Simulation summary

* Mn2SbCl in P3m1, on the lattice of Mn2AsCl: DFT-PBEsol DOS within ~0.2 eV of E<sub>F</sub> 1.202 states/eV per atom, ⟨v<sub>F</sub>⟩ 1.240 10⁵ m/s, electron spin polarization in an energy window around E<sub>F</sub> -49.59 %, highest spin magnetic moment among all atomic sites 3.708 μB
* Pt<sub>3</sub>Ni<sub>3</sub>GeSi<sub>2</sub> in P-6, hexagonal: DFT-PBE DOS within ~0.2 eV of E<sub>F</sub> 0.259 states/eV per atom